DFT results

ligand-dissociation step W((CH3)3CN)* ⟶ W* + (CH3)3CN* at the W(110) surface / RPBE//rev-vdW-DF2 (remark: a bond is so stretched that an adsorbate may be little more than its pieces; a ligand is bound by another atom than usual) / Ea from the adsorbed reactant: 0.71 eV